Simulation summary

[the RPA on the volume (on PBEsol's orbitals)] NaCoSnO4 (P-6): RPA atomic volume = 10.59 Å3/atom
[r2SCAN+rVV10] SrCu2O2 (I41/amd): magnetization M = 0.00 μ_B/atom
[DFT-PBE] MgAu2Ga (P63/mmc): B0 = 92 GPa
[DFT (r2SCAN)] Gd2MgIrO6 (P21/c): formation energy per atom = -2.74 eV atom⁻¹
[r2SCAN+rVV10] AgPbUCl6 (P-3): B0 = 48 GPa
[DFT (r2SCAN)] K3MnO3 (P-1): ρ = 2.91 g cm⁻³, E_compound − E_competing phases = -26 meV atom⁻¹, cohesive energy per atom = 3.76 eV atom⁻¹
[r2SCAN0] KSbF6 (potassium hexafluoroantimonate(V)) (R-3m): formation energy per atom = -2.83 eV atom⁻¹
[DFT (r2SCAN)] Ca2Be2AsP3 (Pm): formation energy per atom = -0.84 eV atom⁻¹